First-principles data

Task: estimate the GGA-PBE result for HfZrN2 (P4/nmm).
Answer: volume 11.9 Å³/atom

Task: estimate the GGA-PBE result for HfTi₃N₄ (#12) (under biaxial strain of -2% in the (100) plane).
Answer: volume 9.9 Å³/atom